compound	space group	case	method	remark	result
intermetallic PtCu2Al	P4/mmm	-	HSE	doubtful: it includes the strain energy of another functional's geometry	formation enthalpy -0.6 eV per atom
Pt3SSe2Te3	P3m1	-	N12	-	D(E) averaged from about 0.2 eV below to about 0.2 eV above EF 0.326 states/eV per atom
V6WSi	Pm-3	-	BEEF-vdW	-	cell volume per atom 14 Å^3/atom
Cd4GeSiO8	P2/m	+0.8% biaxial strain parallel to (010)	r²SCAN	-	CBM effective mass 0.20 m₀
cesium tetrafluoroargentate(III) (CsAgF4)	P4/mmm	-	SevenNet-0 (machine-learned potential)	-	compression modulus 38 GPa
m-zirconia	-	[001] axis strained uniaxially by -3%	GGA-PBEsol	-	energy relative to the unstrained structure 5.546 meV atom⁻¹; uniaxial stress (+ tensile, − compressive) -4.636 GPa
intermetallic TiNb2Ru4Al	R-3m	-	MS-PBEl	-	D(E) averaged from about 0.2 eV below to about 0.2 eV above EF 0.331 states/eV per atom
Rb3MnO4	I-42m	-	GGA-PBEsol	-	cell volume per atom 20 Å^3/atom